Simulation summary

When the Si_Al-Hf_Al complex in theta-Al2O3 (q = +1, S = 1/2, at the Al site with 4 O neighbors (avg. 1.77 Å) and the Al site with 6 O neighbors (avg. 1.93 Å), approximately Cs symmetry) is calculated with r2SCAN on HSE06 geometries (remark: this charge is never the stable one), the net spin on all the Al atoms is 0.21 electrons, the net spin on all the Hf atoms is 0.42 electrons, the net spin on all the O atoms is 0.37 electrons and the net spin on all the Si atoms is 0.00 electrons.